DFT results

Task: estimate the r²SCAN+rVV10 result for a Cl atom (bonded to 2 Hf of the surface) of reacted Si2Cl6 (split into Cl5FSi2 (with F from the slab, on Hf) and Cl (on Hf)) on amorphous HfO2 with 6.7 F per nm² (coverage 0.84 per nm²) (remark: one small patch, and a learned potential made the glass; the surface is metastable, as it has a lower form; other products may be lower).
Answer: shortest bond length Cl-Hf (to the surface) 2.58 Å, longest bond length Cl-Hf (to the surface) 2.76 Å and height above the adsorbate-free surface's top heavy atom -1.1 Å